DFT results

chalcopyrite AgGaS2 [I-42d], Ga on Ag's site by r2SCAN with HSE06 band edges (remark: further charges may be stable) → emission linewidth at room temperature for hole capture by the +1 charge state 0.47 eV